Calculated properties

excess nitrogen atom in a-Ti37Al27C36, in one cell, at the highest saddle of the easiest endless path, with nearby atoms Al 1.81, Al 1.89, Ti 1.89 Å away
functional: r²SCAN
remark: a learned potential made the glass
imaginary vibrational frequency of N in the fixed host (lowest of three modes): 130 cm⁻¹
N vibrational frequency (host atoms fixed, middle of three modes): 467 cm⁻¹
vibrational frequency ν_max of N (highest of 3 modes, fixed host): 758 cm⁻¹

excess nitrogen atom in a-TaN, in one cell, at the highest saddle of the easiest endless path, with nearby atoms Ta 1.93, Ta 1.97, Ta 1.98 Å away
functional: r²SCAN
remark: a learned potential made the glass
imaginary vibrational frequency of N in the fixed host (lowest of three modes): 288 cm⁻¹
N vibrational frequency (host atoms fixed, middle of three modes): 740 cm⁻¹
vibrational frequency ν_max of N (highest of 3 modes, fixed host): 844 cm⁻¹